Computed values

At the a mean-field microkinetic model on r2SCAN+rVV10//rev-vdW-DF2 (worse than guessing on published processes) level, thermal ALD of CoSi2 on Si-terminated CoSi2(111) from Co(CO)3(NO), then SiCl4, then H2 (doses: 10 Pa for 2 s then 100 Pa for 10 s then 100 Pa for 10 s, with 5 s purges) (remark: this model missed its lab check; the model has no sink for the precursor's carbon, so any that stays limits growth; no growth of CoSi2, with solid SiO2 favoured; that may be false, as this functional puts deposition too far uphill) shows a net areal density of Co atoms added per cycle at 100 °C of 0.00 atoms/nm² and a net areal density of Si atoms added per cycle at 100 °C of 0.00 atoms/nm².
According to a mean-field microkinetic model on RPBE//rev-vdW-DF2 (worse than guessing on published processes), thermal ALD of CoSi on Co/Si-terminated CoSi(100) from CoCp(CO)2, then SiH3Cl (doses: 10 Pa for 2 s then 100 Pa for 10 s, with 5 s purges) (remark: this model missed its lab check; growth from the precursor alone may be false; the model has no sink for the precursor's carbon, so any that stays limits growth; some by-products' volatility is assumed; self-limited growth, off the film's composition, with solid C favoured) has a net areal density of Co atoms added per cycle at 400 °C of 2.9 atoms/nm² and a net areal density of Si atoms added per cycle at 400 °C of 5.9 atoms/nm².